Simulation summary

| Compound | Symmetry | Case | Theory | Result |
|---|---|---|---|---|
| Mo1 N1 | No. 194 | ε_biax = -1.6% in the (10-10) plane | r2SCAN | average DOS within approximately ±0.2 eV of the Fermi level 0.358 states/eV per atom |
| C1 N2 Nb1 Ta2 | No. 6 | - | r2SCAN | shortest N–neighbor distance in the first coordination shell 2.033 angstrom; distance from N to its farthest first-shell neighbor 2.201 angstrom |
| Al1 Ga6 In1 N8 | No. 8 | ε_[100] = +3%, uniaxial | PBEsol | theoretical direct band gap 1.271 eV |
| Al4 Ni1 Pt3 | No. 146 | ε_biax = -2.4% in the (0001) plane | EAM (force field) | E(ε) − E(0) 7.551 meV atom⁻¹; ⟨σ∥⟩ (tension positive) -3.426 GPa |
| HfTe2 | - | sheet, +2% biaxial strain in its plane | PW91 | frequency of the lowest Γ-point optical mode (negative values denote imaginary frequencies) 80.63 cm⁻¹ |
| B6 Cd2 Co21 | No. 225 | - | PBE | E_f -0.09 eV/atom |
| PdNi | R-3m | -1.5% biaxial strain in the (0001) plane | CHGNet 0.3.0 (machine-learned potential) | volume per atom 13.2 Å³/atom |
| C1 N1 Ti2 | No. 156 | ε_[0001] = +2.4%, uniaxial | GFN1-xTB (tight binding) | E(ε) − E(0) 5.732 meV atom⁻¹; σ_uniaxial (tensile > 0) 7.546 GPa |